Calculated properties

crystal & space group & system & theory & result \\
\hline
trigonal Al$_3$B$_3$N$_4$As$_2$ & P3m1 & -1.5% equibiaxial strain in (0001), other strain components zero & rev-vdW-DF2 & DOS near E$_F$ (about ±0.4 eV) 0.099 states/eV per atom; strain energy per atom 5.592 meV per atom; average in-plane stress (tensile positive) -5.370 GPa \\
orthorhombic Ti$_2$Ag & Cmcm & - & v2-sregTM & DOS near E$_F$ (about ±0.4 eV) 1.237 states/eV per atom; spin polarization near E$_F$ 2.78 %; largest on-site spin moment 0.462 Bohr magnetons \\